Simulation summary

crystal; space group; case; functional; theoretical electronic band gap [eV]
monoclinic ordered CdPtSi₀.₇₅Ge₀.₂₅; Pm, no. 6; -; WC; 0.00
Sc3RhCu2; -; (10-10) film, about 8 Å thick ({211} on the underlying cubic axes), with Au for the outermost Cu; HSE; 0.00